First-principles data

formula, space group, case, theory, remark, result, lab value
ullmannite-type PdSbTe, -, "(0 0 1) surface plane, 6.6 Å film", r2SCAN, doubtful: it includes the strain energy of another functional's geometry, surface energy per unit area 0.48 J m-2, -
t-zirconia, -, -, HSE06@PBE, -, theoretical largest spacing between adjacent energy levels near the Fermi level 6.060 eV; theoretical gap between the highest occupied and lowest unoccupied levels 6.060 eV, band gap = 5.8 eV (tetragonal)
ordered RbCl0.5I0.5, "P4/mmm, no. 123", "(1 1 0) surface plane, 8.8 Å film", revPBE+D3(BJ), -, theoretical min. direct gap 3.986 eV, -
manganese diselenide, "Pa-3, no. 205", "(0 0 1) surface plane, 11.6 Å film", LDA, not the ground state, net magnetic moment μ 0.67 μB per atom, -
CuZnAl4, "I422, no. 97", "(1 0 0) surface plane, 9.3 Å film", PBE, -, workfunction 4.14 eV, -
rock-salt lead selenide, -, -, LDA, -, Voigt–Reuss–Hill shear modulus 31.81 GPa; polycrystalline Young's modulus (Hill) 81.02 GPa; elastic stiffness c11 151.5 GPa; elastic stiffness c12 13.75 GPa; elastic stiffness c44 17.84 GPa; VRH Poisson's ratio 0.274, "shear modulus = 25.3 GPa (300 K, from measured sound speeds, ultrasonic pulse-echo), Young's modulus = 65.2 GPa (300 K, from measured sound speeds, ultrasonic pulse-echo), C11 = 123.7 GPa (rock salt, 298 K), C12 = 19 GPa (300 K), C44 = 15.91 GPa (298 K), Poisson's ratio = 0.28"
ordered Sn0.5Ge1.5SiN4, "R3m, no. 160", "Al-on-Si substitution (6-fold site), 1 in 4", PBEsol+D3(BJ), -, theoretical gap between the highest occupied and lowest unoccupied levels 0.000 eV, -
ordered SnSi1.5Ge0.5C2, "R3m, no. 160", "(11-20) surface plane, 6.8 Å film", r2SCAN, -, workfunction 4.54 eV, -
manganese selenide, "R-3m, no. 166", "Al-on-Mn substitution, 1 in 14", r2SCAN, -, total magnetic moment per cell 4 Bohr magnetons; highest spin magnetic moment among all atomic sites 4.370 Bohr magnetons, -
silica, "P-1, no. 2", "neutral O-site vacancy (site 2 of 3), 36-atom cell, O-rich", AM05, doubtful: it includes the strain energy of another functional's geometry, defect formation energy 4.98 eV, -
ordered HfSn0.5Si0.5O4, "I-4m2, no. 119", -, MACE-MPA-0 (machine-learned potential), -, cell volume per atom 12.3 Å^3/atom, -
RuIr2Si6, I4/mmm, "(100) surface, 3.9 Å film", PBEsol, -, N(E) within ~0.2 eV of EF 0.517 states/eV per atom, -
CdSnS3, "R3m, no. 160", "sheet, 2 layers", PBE+D3(BJ), doubtful, workfunction 6.65 eV, -
WSeTe, "P-6m2, no. 187", "neutral Se-on-Te antisite, 24-atom cell, from the pure elements", LDA, doubtful: it includes the strain energy of another functional's geometry, defect formation energy -0.76 eV, -
rock-salt scandium phosphide, "Fm-3m, no. 225", -, r2SCAN, -, highest Gamma-point phonon wavenumber of the calculated cell 322.4 cm-1, -
MoReS4, "Pmma, no. 51", "sheet, 1 layer", rev-vdW-DF2, -, formation energy -0.70 eV atom⁻¹, -